Calculated properties

1. tetragonal PrSCl (P4/nmm, No. 129): LDA largest spin moment on one atom 2.018 μB
2. monoclinic WIr<sub>3</sub>Co<sub>2</sub> (C2/m, No. 12): MACE-MPA-0 (machine-learned potential) bulk modulus 284 GPa
3. AgHg2LaBi2 (P-3m1): HSE06 computed band gap 0.00 eV
4. orthorhombic SrMg<sub>2</sub>Cd<sub>6</sub> (Immm, No. 71): r²SCAN formation energy -0.14 eV/atom